DFT (PBEsol) predicts that wurtzite Al₀.₆₇Sc₀.₃₃N with substitutional Hf (4.17% of cations) and substitutional C (4.17% of anions) (σ = 0, single SQS configuration, Al₃₀Sc₁₆Hf₂C₂N₄₆) (remark: the same calculation in r2SCAN+rVV10 missed its lab check) has a high-frequency dielectric constant perpendicular to the c axis of 5.71 and an ε∞ parallel to c of 6.16.

scalar-relativistic CCSD(T) gives an isolated neutral Kr–Tc atom pair (head-on approach along the lowest potential curve found, at the stated c.m. energy) (remark: not checked against measurements; less sure, as one determinant describes the pair poorly) a distance of closest approach at 3 eV of 2.091 Å.

r2SCAN meta-GGA predicts that V_O defect in the interface region of a-HfO₂ on a-InGa₃Zn₂O₈ (1.4 Å from interface 1 in a-InGa₃Zn₂O₈, coordinated by 2 Ga and 1 Hf, EF at the a-InGa₃Zn₂O₈ VBM, chemical potential referenced to O₂ molecules) (remark: one site in one model; includes a wider rearrangement of the stack; not converged with the cell's size; a lower structure may be missing; not checked against measurements) has an E_f (q = +2) of -1.66 eV.

HSE06 hybrid DFT predicts that an adsorbed titanium atom on freestanding single-layer WS₂ (2H phase) under a biaxial tensile strain of 4% (remark: a charge is only barely stable) has a maximum stable charge state of 2 e and a most negative stable charge state of 0.00 e.

B2GP-PLYP-D3(BJ)//ωB97X-D3(BJ) gives the gas-phase bond fission of FeBr₂(CO)₄ yielding FeBr(CO)₄ + Br (remark: not checked against measurements; the double hybrid and the other functionals disagree) a BDE at 0 K of 1.33 eV.

rev-vdW-DF2 gives CH₃NH_ads on ruthenium (10-11) a sum of net atomic Bader charges over the adsorbate of -0.29 e, a ΔΦ upon adsorption (1 adsorbate per 0.93 nm²) of -0.61 eV and a highest-frequency harmonic mode of the adsorbate of 3341 1/cm.

LAK on r²SCAN geometries predicts that an O atom (bonded to 4 In; 3.01 Å from the defect) at interstitial H (charge -1; as a hydroxyl; nearest metals In at 2.9 Å, In at 2.9 Å, In at 2.9 Å, In at 3.0 Å and In at 3.0 Å) in amorphous In₂O₃ (remark: such values missed their lab check; a learned potential made the glass; it may ionize in a larger cell; metals trap two of the electrons, and in HSE06 such forms are almost never as stable as charge +1; includes a lasting rearrangement of the glass) has a C_Q(¹⁷O) of 2.67 MHz.

r2SCAN meta-GGA gives rock-salt LaTe (DFT-r2SCAN optimised crystal structure) (remark: without dispersion, so weakly bound layers or chains may lie too far apart) an average carrier speed at the Fermi level of 7.08 ×10⁵ m/s.

optB88-vdW//r²SCAN+rVV10 gives the reaction Mo(PhEt)2 → C16H19Mo* + H* (by C-H scission; Mo(PhEt)2 = bis(ethylbenzene)molybdenum) at a full inhibitor layer of bis(dimethylamino)dimethylsilane (bound by SiMe2(NMe2)2 → SiC6H17N2* + ½ H2; 2.0 per nm²), less one molecule per cell, on bare Mo(110) (1.54 nm² cell) (remark: not checked against measurements; a spectator ligand has slipped on or left its metal; a structure isn't fully relaxed) a transition-state energy relative to the separated reactants of -2.12 eV, a transition-state destabilization by the inhibitor (positive if raised), inhibited minus uninhibited surface at their respective best sites of 0.74 eV and an energy change of reaction from isolated reactants to adsorbed products of -2.60 eV.

r2SCAN meta-GGA gives a nearest-neighbor P(Si)–C(Si) pair in 4H-SiC (P6₃mc, no. 186) (4H polytype, charge +1, C1 symmetry, local vibrational mode: the 2nd highest of 7, mostly of atoms other than the defect's C and P, in a phonon gap) a fraction of the mode's kinetic energy on one C atom 1.72 Å from the defect C atom of 0.24, an E_kin(atom)/E_kin(mode) for C at 1.68 Å from the defect's C (higher ratio of 2 such atoms) of 0.21, a fraction of the mode's kinetic energy on a C atom 1.68 Å from the defect C (smaller fraction of 2 such atoms) of 0.10, a fraction of the mode's kinetic energy on one C atom 1.67 Å from the defect C atom of 0.09, a fraction of the mode's kinetic energy on a C atom 1.81 Å from the defect's P atom of 0.07 and a fraction of the mode's kinetic energy on a C atom 1.82 Å from the defect's P atom of 0.05.

r2SCAN meta-GGA predicts that H_i near the Al₂O₃/GaN(0001) interface (z = 5.1 Å into the GaN from interface 2, GaN N face (000-1) against Al₂O₃, coordination 1 N (q = +1) and 3 Ga (q = -1)) (remark: one site in one model; a metastable level in HSE06; the same calculation in HSE06 missed its lab check) has a trap energy ET − EV for the 0/-1 transition, with respect to the GaN valence band of 1.41 eV.

HSE06 + transition-state theory with a kT/h prefactor gives a Ga dangling bond back-bonded to three N atoms near the interface of SiO₂ on the polar faces of GaN (0.7 Å into the GaN from interface 1, the Ga face, (0001), of GaN against SiO2, total charge 0, reaction: among the atoms of Ga• + HF, a step that breaks Ga-O, Ga-F, Ga-O and O-H and forms Ga-F and H-H) (remark: one path at one site in one model; a more direct path may be much lower; an end point may not be fully relaxed; may include a change elsewhere in the stack; more than one step, with one saddle converged; not checked against measurements) a decadic logarithm of the ZPVE-corrected rate constant of the reverse reaction in s⁻¹ at 125 °C of 2.9 and a decadic logarithm of the ZPVE-corrected rate constant of the reverse reaction in s⁻¹ at 400 °C of 7.2.

PBEsol on HSE06+D3(BJ) geometries predicts that the mean line of the regular Mo atoms inside the monolayer MoS2 in a stack of amorphous Al₂O₃/monolayer MoS₂ stack (remark: one small model of the interface) has a standard deviation of the initial-state Mo 3d core-level shift across atoms of 0.02 eV.

r2SCAN meta-GGA predicts that a v(O) center in alpha-BeO (q = +2) (remark: such values missed their lab check, which had only other elements) has an initial-state Be 1s BE shift vs. the perfect crystal (avg. of 3 atoms, 2.1 Å from defect center) of 1.57 eV and an initial-state ΔBE(Be 1s) vs. defect-free crystal (single atom at r = 2.3 Å from defect center) of 1.51 eV.

ωB97M-V/SMD//B3LYP-D4 gives the aqueous cleavage of the Ge-H bond of GeH(GeH3)F-H (a cluster model of germanium) by OH⁻ (3 further explicit waters, etchant at 1 mol/L, associative path) (remark: this method missed its lab check) a relative electronic energy of the pre-reactive complex (separated reactants set to zero) of -25.8 kJ mol⁻¹, a relative electronic energy of the first intermediate (adduct, separated reactants = 0) of -74.6 kJ mol⁻¹, a ΔE_elec of INT2 (bond broken, new group on the center) vs. separated reactants of 30.1 kJ mol⁻¹, an electronic energy of the third transition state (hydrogen transfer) with respect to the separated reactants of 33.4 kJ mol⁻¹ and an electronic energy ΔE of the product complex referenced to the free reactants of -72.2 kJ mol⁻¹.

scalar-relativistic Hartree-Fock gives an isolated neutral Y–Bi atom pair (pair energy minus the sum of the isolated-atom energies, lowest state found) (remark: not checked against measurements; lacks spin-orbit coupling, which matters here) a V(r = 1.8 Å) of 16.88 eV, a V(r = 2 Å) of 7.971 eV, a V(r = 2.2 Å) of 3.312 eV, a V(r = 2.4 Å) of 1.132 eV and a V(r = 2.6 Å) of 0.327 eV.

ωB97M-V/SMD//B3LYP-D4 with 12 explicit outer waters and a learned potential's vibrations gives the aqueous conversion of [Pb(NO3)(OH)(H2O)3] (pentagonal pyramidal, singlet, ligand bound by 2 O) to [Pb(NO3)(OH)(H2O)] (seesaw, singlet, ligand bound by 2 O) (balanced by liquid water; ligand, in any protonation state: nitrate) (remark: not checked against measurements; unsure by about 10 kJ/mol) a ΔG° at 25 °C of 14.0 kJ mol⁻¹.

B2GP-PLYP-D3(BJ)//ωB97X-D3(BJ) gives gaseous FeF2(CO)4⁺ (sextet, cation of: tetracarbonyldifluoroiron) (remark: a ground state's spin is unsure) an Eel(doublet) − Eel(sextet) of 0.57 eV.

r2SCAN meta-GGA predicts that P63mc 4H-SiC with 2.08% Bi occupancy of the C sublattice (1.0×10²¹ cm⁻³) (periodic supercell, dopant charge state q = 0, h site next to 4 Si, undoped r2SCAN cell parameters, site point group 3m, SOC not included) (remark: not checked against measurements; another form is close in energy, and other methods may prefer it) has a height of the Fermi level above the conduction band bottom for rigid-band doping of the pure crystal to the same free-electron density of 0.331 eV and a D(EF) for rigid bands of the pure host at matched electron density of 6.6e+21 per eV per cm³.

r²SCAN+rVV10 predicts that the reaction Si-OH + HF → Si-F + H2O of one molecule with one Si-OH bond in SiO₂ (amorphous, Si:OH = 6:1, model formula Si₃₆O₇₅H₆) (at one 1.62 Å bond selected for a low transition-state energy, attacked Si coordinated by 4 O, leaving O by 1 H and 1 Si, Si–O–H angle 118°) (remark: this method missed its lab check on reaction energies; the glass is a bond-switching model) has a net reaction energy (zero at infinitely separated molecule and glass, byproduct evolved as free gas, exothermic negative) of -0.30 eV.

a mean-field microkinetic model on optB88-vdW//rev-vdW-DF2 (worse than guessing on published processes) gives NbF₅/Si₃H₈ thermal ALD of NbSi₂ (NbF₅ dosed first) on Si-terminated NbSi₂(10-12) (doses: 10 Pa for 2 s then 100 Pa for 10 s, with 5 s purges) (remark: this model missed its lab check; saturation is unsure, as dense layers rebuild the surface; self-limited growth) a net Nb growth per cycle at 100 °C of 5.4 atoms/nm² and a net Si growth per cycle at 100 °C of 11 atoms/nm².

ωB97X-D3(BJ) gives gaseous Ga(NH2)2⁺ (singlet, cation of: diamidogallium) a central atom–ligand distance d(Ga–N) of 1.737 Å and a N–Ga–N angle of 180 degrees.

ωB97M-V/SMD//B3LYP-D4 predicts that the aqueous cleavage of the Si-N bond of Si(CH3)2(NH2)-NHSiH3 (a cluster model of SiCN) by acid hydrolysis with H3O⁺ (3 further explicit waters, etchant at 1 mol/L, associative path) (remark: this method missed its lab check; the change with temperature is unreliable; ωB97M-V's Si-N barriers are far below those from measured etch rates) has a Δ‡G at 80 °C (greatest increase from the reactants or any preceding local minimum) of 49.9 kJ mol⁻¹, a log10 of the Eyring rate constant per bond (s⁻¹) at 80 °C and 1 M etchant of 5.5, a Δ‡G at 160 °C (greatest increase from the reactants or any preceding local minimum) of 54.2 kJ mol⁻¹ and a log10 of the Eyring rate constant per bond (s⁻¹) at 160 °C and 1 M etchant of 6.4.

ωB97M-V/SMD//B3LYP-D4 predicts that the aqueous reaction in which the HO₂⁻ anion oxidizes the silicon–germanium bond of the SiGe model cluster SiH₂F-GeH₃ (with 3 extra water molecules treated explicitly, 1 mol L⁻¹ etchant, oxidation via a multistep mechanism) (remark: this method missed its lab check; another path, with a much lower barrier, may be taken instead; ωB97M-V's barriers for Ge and SiGe are far above those from measured etch rates) has a Δ‡G at 25 °C (greatest increase from the reactants or any preceding local minimum) of 36.3 kJ mol⁻¹ and a log10 of the Eyring rate constant per bond (s⁻¹) at 25 °C and 1 M etchant of 6.4.